formula; case; theory; remark; result
Si-I; Te–In complex (TeSi–InSi), charge 0, spin 1/2, about C3v symmetry, nucleus: Si with 4 Si at 2.35 to 2.36 Å, 5.77 Å from the atom with the most spin, mean of 6 alike; DFT-HSE06; the cell is far too small for this state; "net unpaired spin inside the atomic Voronoi polyhedron 0.007 electrons; atomic s spin population ρ_s (PAW sphere) 0.002 electrons; p-orbital spin population in the atom's PAW sphere 0.001 electrons"
substitutional nitrogen (N_O) with additional hydrogen near the a-Al2O3/a-InGaZn4O7 heterointerface; 0.3 Å into the amorphous Al2O3 from interface 1; DFT-HSE06; "one site in one model; shallow levels aren't counted; includes a wider rearrangement of the stack; a more oxidized form may be more stable; a charge that is stable in HSE06 wasn't tried in r2SCAN"; "equilibrium trap charge state with E_F at E_v of a-InGaZn4O7 6 e; equilibrium charge state at E_F = E_C in a-InGaZn4O7 0.00 e"
GaF3 (01-12) with one GaF3 unit added; reaction Ga* + F* + SiI4(g) → GaI* + SiFI3(g) at the added Ga atom (originally bonded to 6 F), 2.01 nm² cell; HSE06-D3(BJ)//r2SCAN+rVV10; not checked against measurements; reaction energy for uptake of the ligand -1.03 eV
bare Ag(111) following hydrogen adsorption, 10.4 × 10¹⁴ cm⁻² H added; reaction 1/2 H2(g) → H(surface), 0.86 nm² cell; RPBE//r2SCAN+rVV10; r2SCAN+rVV10 missed its lab check; "mean differential reaction energy over the range from zero to this coverage 0.35 eV; coverage-averaged reaction energy, 7.0 nm⁻² → this coverage 0.40 eV"
the aqueous cleavage of the Si-H bond of Si(SiH3)F2-H (a cluster model of silicon) by NH2O⁻; 3 further explicit waters, etchant at 1 mol/L, associative path; DLPNO-CCSD(T)/CBS//B3LYP-D4 plus ωB97M-V/SMD solvation; this method missed its lab check; "free energy of the pre-reaction complex with respect to the isolated reactants at 25 °C 29.4 kJ/mol; Gibbs energy change from the separated reactants to the first intermediate (adduct) at 25 °C -59.0 kJ/mol; Gibbs free energy ΔG at 25 °C of the second transition state, in which the Si–O bond forms and hydrogen is transferred, referenced to infinitely separated reactants -1.5 kJ/mol; second-intermediate free energy referenced to the free reactants (adduct, 25 °C) -23.1 kJ/mol; ΔG of the third saddle point relative to separated reactants, concerted Si-H breaking and H transfer, 25 °C 4.5 kJ/mol; ΔG of the product complex vs. separated reactants (25 °C) -139.9 kJ/mol"
one Zr adatom at the A step of Ti(0001), the step with a square microfacet; -; transition-state theory on r2SCAN+rVV10 with PBEsol's prefactor; "this method missed its lab check on barriers; the prefactor is assumed, and may be tenfold off"; "rate constant k(25 °C) per path for descent of the step by the exchange mechanism 30 s⁻¹; rate constant k(100 °C) per path for descent of the step by the exchange mechanism 4700 s⁻¹; rate constant k(250 °C) per path for descent of the step by the exchange mechanism 1.5e+06 s⁻¹; rate constant k(400 °C) per path for descent of the step by the exchange mechanism 3.5e+07 s⁻¹"
hydroxylated monoclinic HfO2(-111) slab carrying 2.3 bridging and 2.3 terminal OH groups per square nanometer; band of the Si-O stretch of O bonded to two Hf and Si (one mode per cell) at the reacting site after the step O-H* + SiMe3(NMe2) → O-SiMe3* + HNMe2, 1.3 nm² cell; DFT-PBEsol; "such values missed their lab check in r2SCAN+rVV10; the product may have lower forms"; harmonic frequency ω 870 cm^-1
diamond(100)-(2×1), with one H on each dimer atom; etch step (*C)2(*CH)CH + HF(g) → (*C)2CHF + *CH2 (HF breaking the C-C dimer bond), 1.01 nm² cell; RPBE//r2SCAN+rVV10; not checked against measurements; "reactant adsorption energy (negative if bound) 0.03 eV; E(product) − E(separated reactants) 2.09 eV"